Simulation summary

monoclinic hafnia in #14, nearest-neighbor Sc_Hf–W_Hf pair, charge -1, spin 1, about C1 symmetry, nucleus: Hf with 7 O at 2.04 to 2.24 Å, 3.41 Å from the atom with the most spin by HSE06 hybrid DFT (remark: hardly checked against measurements for such a metal; the isotropic part lacks core polarization) => smallest-magnitude principal value of the ¹⁷⁷Hf hyperfine tensor 5.20 MHz, ¹⁷⁷Hf principal hyperfine coupling constant (middle by magnitude) 5.51 MHz, hafnium-177 hyperfine interaction tensor eigenvalue farthest from zero 5.95 MHz